DFT results

ZnAl₂B₂₈ (P1), electron carriers by r2SCAN with spin–orbit coupling (remark: The undoped crystal's own electrons and holes change the coefficient by 10 μV/K or more up to 10¹⁹ per cm³ at 900 K, and the second set's often at heavier doping and lower temperature too. Those values hang on the gap, and on giving electrons and holes the same relaxation time. r2SCAN usually makes a gap too narrow. HSE06 gives these bands a gap of 1.27 eV) → thermoelectric power at 900 K and a carrier density of 1e+18 cm⁻³ -174 uV/K, thermoelectric power at 900 K and a carrier density of 1e+19 cm⁻³ -448 uV/K, thermoelectric power at 900 K and a carrier density of 1e+20 cm⁻³ -288 uV/K, thermoelectric power at 900 K and a carrier density of 1e+21 cm⁻³ -90 uV/K
Li4Ba3Sb4 (Immm), holes by HSE06 with spin–orbit coupling → thermoelectric power at 900 K and a carrier density of 1e+18 cm⁻³ -6 uV/K, thermoelectric power at 900 K and a carrier density of 1e+19 cm⁻³ 3 uV/K, thermoelectric power at 900 K and a carrier density of 1e+20 cm⁻³ 79 uV/K, thermoelectric power at 900 K and a carrier density of 1e+21 cm⁻³ 55 uV/K